DFT results

Experimentally, CuI (F-43m) has an electron affinity of 2.1 eV. DFT-PBE gives the (10-10) surface of wurtzite CuI (P63mc) (14.9 Å film) an electron affinity of 3.33 eV.
DFT-PBE gives the (10-11) surface plane of rhombohedral aluminum sulfide (Al2S3) (R-3c) (film 5.0 angstroms in thickness) an electron affinity of 4.25 eV.
HSE03 predicts that rhombohedral TiSiC2(11-20) (R3m) (film 9.6 angstroms in thickness) has an electron affinity of 3.22 eV.
HSE06+D3(BJ) predicts that cubic scandium nitride(0 0 1) (film 6.8 angstroms in thickness) has an electron affinity of 2.84 eV.
DFT-PBEsol predicts that an ultrathin sheet of Ga4Te2SeS (remark: doubtful) has an electron affinity of 4.13 eV.
DFT-PBEsol gives orthorhombic MgPbS2(0 1 0) (Pmmn) (film 11.4 angstroms in thickness) an electron affinity of 3.06 eV.
DFT (LDA) predicts that a sheet of Bi3SbTe6 (Pm) (1 layer) has an electron affinity of 4.61 eV.
DFT-PBE gives the (1 1 0) surface plane of tetragonal copper indium telluride (CuInTe2) (I-42d) (film 8.7 angstroms in thickness) an electron affinity of 3.86 eV.